the reaction AlH(N(CH3)2)2* → Al(N(CH3)2)2* + H* on Al-terminated Ni2Al3(10-11) was studied in RPBE//rev-vdW-DF2, where its activation barrier from the adsorbed reactant equals 1.02 eV and its energy of the transition state relative to the gas-phase reactant equals -0.81 eV.

the reaction Al(dmap)Cl2* → Al(dmap)Cl* + Cl* on Al/Cu-terminated θ-CuAl2(101) (dmap: 1-dimethylamino-2-propoxide) was studied in rev-vdW-DF2 (remark: this method missed its lab check), where its activation barrier from the adsorbed reactant equals 0.36 eV and its energy of the transition state relative to the gas-phase reactant equals -1.32 eV.

Within RPBE//rev-vdW-DF2, the dissociation of adsorbed CH2C into adsorbed CHC and H on N-precovered Ir(111) (3.9 N atoms per nm²) (A = 1.03 nm²) is found to have an activation barrier from the adsorbed reactant of 1.78 eV, a reverse activation barrier from the separately adsorbed products of 0.80 eV and an energy of the transition state less that on the clean surface, both relative to the gas of 0.66 eV.

Within rev-vdW-DF2, the reaction Cu(P(CH3)3)(Cp)* → Cu(Cp)* + P(CH3)3* on Al/Cu-terminated η2-CuAl(001) (axes b < c < a) (remark: this method missed its lab check) is found to have an activation barrier from the adsorbed reactant of 0.11 eV and an energy of the transition state relative to the gas-phase reactant of -1.81 eV.

the step in which adsorbed cyclo[CH(SiH)CHCHCHCH] gives up H to the Mo/Si-terminated MoSi2(110) surface of tetragonal MoSi2, leaving cyclo[CH(Si)CHCHCHCH]* was studied in RPBE//rev-vdW-DF2, where its activation barrier from the adsorbed reactant equals 0.48 eV.

Within optB88-vdW//rev-vdW-DF2, the reaction Ru(EtCp)(dmpd)* → Ru(cyclo[C(CH2CH3)CCHCHCH])(dmpd)* + H* on Ru(10-15) precovered with 5.9 NH per nm² (1.69 nm² cell, dmpd: 2,4-dimethylpentadienyl) (remark: the same calculation in rev-vdW-DF2 missed its lab check on clean surfaces' barriers; the layer rearranges into a higher form than its reference, and a lower one may exist; the search may have missed a lower arrangement of the layer) is found to have an activation barrier from the adsorbed reactant of 1.15 eV and an energy of the transition state relative to the gas-phase reactant of -1.01 eV.

the reaction Hf(NH3)I4* → Hf(NH2)I4* + H* on Hf/N-terminated HfN(100) was studied in r2SCAN+rVV10//rev-vdW-DF2 (remark: the same calculation in rev-vdW-DF2 missed its lab check; a much lower path may exist), where its activation barrier from the adsorbed reactant equals 1.81 eV.

Within optB88-vdW//rev-vdW-DF2, the reaction CoCp(CO)2* → Co(cyclo[CCHCHCHCH])(CO)2* + H* on Co/Si-terminated CoSi(100) precovered with 5.1 I per nm² (A = 1.56 nm²) (remark: the same calculation in rev-vdW-DF2 missed its lab check on clean surfaces' barriers; the barrier may be too high, as the path starts above the reactants' lowest state) is found to have an activation barrier from the adsorbed reactant of 0.83 eV, an energy of the transition state relative to the gas-phase reactant of 0.22 eV and an energy of the transition state less that on the clean surface, both relative to the gas of 2.25 eV.

Within rev-vdW-DF2, the reaction Al(N(CH3)2)2(CH3O)* → Al(N(CH3)2)(CH3O)* + N(CH3)2* on Al-terminated D023-ZrAl3(110) (remark: this method missed its lab check) is found to have an activation barrier from the adsorbed reactant of 0.82 eV and an energy of the transition state relative to the gas-phase reactant of -2.62 eV.

Within rev-vdW-DF2, Ni(PF3)2* → Ni(PF3)* + PF3* on the Ni/Si-terminated NiSi(010) surface (b < a < c) (remark: this method missed its lab check) is found to have an activation barrier from the adsorbed reactant of 0.57 eV.

O atom transfer from adsorbed MoO2I to the Si-terminated Mo5Si3(110) surface, leaving MoOI* was studied in r2SCAN+rVV10//rev-vdW-DF2 (remark: the same calculation in rev-vdW-DF2 missed its lab check; the saddle has no imaginary mode on a rigid slab), where its activation barrier from the adsorbed reactant equals 0.57 eV.

COH(ads) → CO(ads) + H(ads) on HfSi(210) (Si termination, b < c < a setting) was studied in r2SCAN+rVV10//rev-vdW-DF2 (remark: the same calculation in rev-vdW-DF2 missed its lab check), where its activation barrier from the adsorbed reactant equals 0.68 eV.

the reaction CpH* → (Cp)* + H* on Si/Ti-terminated Ti5Si3(0001) was studied in RPBE//rev-vdW-DF2 (remark: the program warned about an electronic state), where its activation barrier from the adsorbed reactant equals 0.50 eV and its energy of the transition state relative to the gas-phase reactant equals -0.27 eV.

Within rev-vdW-DF2, the reaction Ni(CH2CHCH2)(Cp)* → Ni(CH2CHCH2)* + (Cp)* on Si-terminated NiSi2(111) precovered with 5.2 I per nm² (A = 1.15 nm²) (remark: this method missed its lab check on clean surfaces' barriers; DFT didn't follow the whole path) is found to have an activation barrier from the adsorbed reactant of 0.99 eV.

the decomposition of SiIN(CH3)2* into SiN(CH3)2* and I* over Si/Ti-terminated TiSi2(131) in the C54 phase (lattice constants ordered a < b < c) was studied in r2SCAN+rVV10//rev-vdW-DF2 (remark: the same calculation in rev-vdW-DF2 missed its lab check; a bond is so stretched that an adsorbate may be little more than its pieces), where its activation barrier from the adsorbed reactant equals 0.47 eV.

Within r2SCAN+rVV10//rev-vdW-DF2, the surface reaction NiI(ads) → Ni(ads) + I(ads) on Al-terminated NiAl(100) (remark: the same calculation in rev-vdW-DF2 missed its lab check) is found to have an activation barrier from the adsorbed reactant of 0.39 eV.